DFT results

r2SCAN gives amorphous Co81Nb11Fe8 (remark: a learned potential made the glass) a density of 8.800 g/cm³, a mean coordination of 12.6, a mean bond length of 2.567 Å and a formation energy of 0.0832 eV/atom.